- NiSb$_4$Te$_7$ (P$\bar{3}$m1): r2SCAN+rVV10 lattice constant a 4.169 Å, lattice constant c 23.88 Å, density 6.647 g/cm³, mean distance to the nearest neighbour 2.933 Å, shortest distance from Te to its first shell of neighbours 2.731 Å, longest distance from Te to its first shell of neighbours 3.149 Å
- Ag$_2$Cr$_2$SnS$_6$ (C2/m), C2/m order with 67% unlike pairs: MACE-MPA-0 (machine-learned potential) volume 22.7 Å³ per atom
- ZnSc$_2$CSn (P4/mmm): BEEF-vdW bulk modulus 96 GPa
- C$_{10}$H$_{10}$Br$_2$N$_2$Pd (C2/m), -1% biaxial strain in the (100) plane: rVV10 (remark: doubtful) hole mass (harmonic mean over directions) 3.455 m_e
- ZrTiSi (I4/mmm): SCAN energy of formation -0.80 eV per atom
- NbRu$_2$Zn (Fm$\bar{3}$m): DFT (PBEsol) elastic constant C44 115.2 GPa, Poisson's ratio (Hill average) 0.336, longitudinal speed of sound in a polycrystal 5.864 km/s, transverse speed of sound in a polycrystal 2.913 km/s, elastic Debye temperature 401.3 K
- Cd$_2$PbO$_4$ (Pbam): optPBE-vdW volume 14.2 Å³ per atom
- anatase-type tin(IV) oxide: DFT (PBEsol) bulk modulus 152 GPa [observed: SnO2 (cassiterite, P42/mnm): bulk modulus 200 GPa (isothermal)]
- ZrCo$_2$Ge$_3$ (I4/mmm), -1% biaxial strain in the (001) plane: PET-OMat-S (machine-learned potential) volume 15.4 Å³ per atom
- rock-salt erbium monophosphide, +3.6% biaxial strain in the (110) plane: WC (remark: not the ground state; doubtful: the run may have ended in a false, metastable or unconverged electronic or spin state) net moment 1.39 μB per atom
- W$_2$Ru$_5$Co (Amm2): DFT (PBEsol) density of states within about 0.2 eV of the Fermi level 0.904 states/eV per atom, shear modulus (Hill average) 180.2 GPa, Young's modulus (Hill average) 458.2 GPa, Poisson's ratio (Hill average) 0.271, longitudinal speed of sound in a polycrystal 6.324 km/s, transverse speed of sound in a polycrystal 3.543 km/s
- YNiAu$_4$ (F$\bar{4}$3m): hybrid DFT (HSE06) lowest optical phonon at the zone centre (negative if imaginary) -50.71 cm⁻¹